{"formula": "MnFe₂Co", "sg": "R-3m, rhombohedral", "xc": "PBE", "remark": "doubtful", "average DOS within approximately ±0.2 eV of the Fermi level [states/eV per atom]": 1.331, "average electron speed at the Fermi level [10⁵ m/s]": 2.810, "spin polarization near the Fermi level [%]": -10.85, "maximum site-projected spin moment [μB]": 1.837}
{"formula": "ScAs", "sg": "Fm-3m, cubic", "case": "on the lattice of ScP", "xc": "LDA", "average DOS within approximately ±0.2 eV of the Fermi level [states/eV per atom]": 0.139}
{"formula": "Ge₂Si₅C", "sg": "Pmm2, orthorhombic", "case": "+1.8% shear strain between [010] and [001]", "xc": "GFN1-xTB (tight binding)", "average DOS within approximately ±0.2 eV of the Fermi level [states/eV per atom]": 0.036, "energy difference ΔE with respect to the unstrained lattice [meV atom⁻¹]": 1.169, "shear stress component [GPa]": 1.049}
{"formula": "SrScB₄C₄", "sg": "P4/m, tetragonal", "case": "-2% uniaxial strain along [110]", "xc": "r²SCAN", "average DOS within approximately ±0.2 eV of the Fermi level [states/eV per atom]": 0.096}